DFT results

HISS predicts that interstitial O near the interface of SiO2 on Si(001) under 1.5% biaxial compression (8.1 Å into the Si from interface 1, bonded to 2 Si at charge 0) (remark: one site in one model; shallow levels aren't counted) has a most stable charge state over the full Si bandgap of 0.00 e. HISS predicts that an N dangling bond (backed by two Si) with O in place of the N near the interface of Si4O5N2 on Si(001) (3.7 Å from interface 2 on the amorphous Si4O5N2 side) (remark: one site in one model; shallow levels aren't counted) has a most stable charge state over the full Si bandgap of 0.00 e. HISS gives interstitial O near the interfaces of HfO2 over SiO2 on Si(001) (0.6 Å into the Si from interface 1, the upper (001) face of Si against SiO2, bonded to 2 Si at charge 0, bonded to 2 Si at charge -2) (remark: one site in one model; shallow levels aren't counted) a most stable charge state over the full Si bandgap of 0.00 e.